First-principles data

1. Tl(0001) on LaGaO3(100) (orthorhombic perovskite structure): r2SCAN+rVV10 spacing 2.41 Å
2. Ia-3 AgSbF6(110) on Fm-3m MgSe(100): r2SCAN+rVV10 work of separation 0.59 J/m², shortest distance across 1.85 Å, interface dipole 1.42 eV
3. MgY on SiGe(110): DFT-r2SCAN interface energy -1.13 J/m²
4. Ta0.6Y0.4O2.1/4H-SiC insulator-semiconductor interface: DFT-r2SCAN (remark: a learned potential made the glass) insulator density 6.643 g/cm³, insulator's optical permittivity 3.876
5. PtSn(10-11) (P63/mmc)/RbLuS2(0001) (R-3m) stack: r2SCAN+rVV10 shortest distance across 3.48 Å, interface dipole 3.20 eV
6. sulfur replacing silicon at the interface of C54 TiSi2(311) on Si(111), incorporated dose: 1.3x10^14 at/cm2: DFT-r2SCAN (remark: the contact is strongly strained; a lone dopant may differ; an idealized interface; this method failed its lab check) energy relative to the main interface site (in place of Si, in the interior of Si) 1.97 eV, energy relative to the main interface site (in place of Si, in the sixth atomic layer of Si) 1.85 eV, energy relative to the main interface site (in place of Si, in the third atomic layer of Si) 1.38 eV, energy relative to the main interface site (in place of Si, in the second atomic layer of Si) 0.34 eV, energy relative to the main interface site (in place of Si, in the first atomic layer of Si) 0.82 eV, energy relative to the main interface site (in place of Si, in the first atomic layer of C54-TiSi2) 0.00 eV
7. P in place of Si at the interface of TiN(111) on 4H-SiC(0001), 0.76×10¹⁴ per cm²: DFT-r2SCAN (remark: carriers limit the shift; an idealized interface; this method failed its lab check on Si and Ge) shift of the electron barrier (doped less clean) -0.31 eV
8. BaZrO3(100) (Pm-3m)/Au(100) (Fm-3m) stack: r2SCAN+rVV10 (remark: this method missed its lab check) static permittivity of the film's bulk crystal along the normal 50.1, electronic permittivity of the film's bulk crystal along the normal 4.51
9. CdTe(110) (F-43m) with a Ti(10-10) (P63/mmc) overlayer: r2SCAN+rVV10 with HSE06 band edges (remark: this method failed a lab check: a barrier's change between two metals on one substrate) electron barrier -0.13 eV, hole barrier 1.42 eV; vs observed: Ti on CdTe: Schottky barrier for holes 1.15 eV
10. largely disordered Pt3Zr/ZrO2 interface, interfacial oxygen 7 nm⁻²: DFT-r2SCAN (remark: a learned potential made the glass; this method failed its lab check) effective work function 5.111 eV
11. HfN(100) (Fm-3m)/Zn3P2(001) (P42/nmc) stack: r2SCAN+rVV10 shortest distance across 2.26 Å, interface dipole -0.88 eV
12. amorphous Mg0.5Ti0.5O1.29N0.14 on SiGe3: DFT-r2SCAN (remark: a learned potential made the glass; this method failed its lab check) insulator density 3.349 g/cm³, insulator's optical permittivity 4.166
13. H as an interstitial at the interface of SiO2 on Si0.75Ge0.25(001), 1.66×10¹⁴ per cm²: DFT-r2SCAN (remark: another sort of site lies lower; an idealized interface; this method failed its lab check) segregation energy (from the interior of Si0.75Ge0.25) -0.42 eV, potential step from the dopant (rise of SiO2's bands against Si0.75Ge0.25's) 0.00 eV
14. crystalline ScTiN2/Al2O3 interface, interfacial oxygen 2 nm⁻²: r2SCAN with HSE06 band edges (remark: a learned potential made the glass; doubtful) hole barrier 4.041 eV
15. crystalline W3HfC4/ZrO2 interface, interfacial oxygen 7 nm⁻²: r2SCAN with HSE06 band edges (remark: a learned potential made the glass; doubtful) hole barrier 3.84 eV
16. Mo3B2(100) (P4/mbm)/BaNiF6(11-20) (R-3m) stack: r2SCAN+rVV10 (remark: this method failed a lab check: work of separation) work of separation 3.49 J/m²
17. crystalline Pd3Hf/ZrO2 interface, interfacial oxygen 2 nm⁻²: r2SCAN with HSE06 band edges (remark: a learned potential made the glass; doubtful) hole barrier 3.704 eV
18. NdGa2(10-11) (P6/mmm)/W(100) (Im-3m) stack: r2SCAN+rVV10 work of separation 3.47 J/m², shortest distance across 2.52 Å, contact potential -0.49 eV
19. Pt in place of Ti at the interface of C49-TiSi2(010) on Si(001), 1.69×10¹⁴ per cm²: DFT-HSE06 (remark: another sort of site lies lower; the contact is strongly strained; an idealized interface; the same calculation in r2SCAN failed its lab check) segregation energy (from the interior of C49-TiSi2) -2.54 eV
20. GaSb/In0.875Ga0.125As on GaSb(001): HSE06 + spin-orbit coupling electron barrier from the first layer into the second -0.881 eV, hole barrier from the first layer into the second 0.510 eV, calculated first layer's gap 0.589 eV, calculated second layer's gap 0.218 eV
21. BN(100) (F-43m)/LaSF(001) (P4/nmm) interface: r2SCAN+rVV10 with HSE06 band edges valence offset (film less substrate) 0.67 eV, conduction offset (film less substrate) 4.11 eV
22. PtSi(011) (Pnma)/Bi2O2Te(112) (I4/mmm) stack: r2SCAN+rVV10 (remark: this method failed a lab check: work of separation) work of separation 1.64 J/m²
23. K(110) on CaF2(111) (fluorite structure): r2SCAN+rVV10 (remark: this method failed a lab check: a work of adhesion's change between two substrates) work of separation 0.16 J/m², work of adhesion (at most twice the metal's surface energy) 0.16 J/m², contact angle 77 degrees
24. ZnSiO3(100) (C2/c)/Sr3P2O8(0001) (R-3m) interface: r2SCAN+rVV10 with HSE06 band edges valence offset (film less substrate) -0.21 eV, conduction offset (film less substrate) -2.19 eV
25. ZnSnSb2(100) (I-42d)/AlSb(100) (F-43m) interface, lattice match 2: r2SCAN+rVV10 with HSE06 band edges (remark: not checked against measurements) valence offset (film less substrate) 0.56 eV, conduction offset (film less substrate) -0.63 eV
26. MgSiAs2(001) (I-42d)/MgGeAs2(001) (I-42d) interface, lattice match 2: DFT-HSE06 (remark: not checked against measurements) valence offset (film less substrate) -0.18 eV, conduction offset (film less substrate) 0.04 eV
27. TiN(001) coating on tetragonal zirconia-type ZrO2(001): r2SCAN+rVV10 (remark: this method failed a lab check: a work of adhesion's change between two substrates) work of separation 1.19 J/m², work of adhesion (at most twice the metal's surface energy) 1.19 J/m², contact angle 110 degrees
28. YF3(010) (Pnma) with a WB(001) (I41/amd) overlayer: r2SCAN+rVV10 with HSE06 band edges (remark: this method failed a lab check: a barrier's change between two metals on one substrate) electron barrier 3.65 eV, hole barrier 6.67 eV
29. Ga0.9Y0.1O1.29N0.14/GaN insulator-semiconductor interface: dielectric-dependent PBE0 (remark: a learned potential made the glass) calculated insulator gap 4.450 eV
30. TaNi3(010) (Pmmn)/Li2AgSb(110) (F-43m) stack: r2SCAN+rVV10 (remark: this method failed a lab check: work of separation) work of separation 2.53 J/m²
31. ZrTe2(0001) (P-3m1)/Nb4AlC3(0001) (P63/mmc) stack: r2SCAN+rVV10 work of separation 1.71 J/m², shortest distance across 2.77 Å, contact potential 0.53 eV
32. Pnma YFeO3(110) on P-31m PbSb2O6(11-20): r2SCAN+rVV10 work of separation 2.17 J/m², shortest distance across 1.92 Å, interface dipole -1.84 eV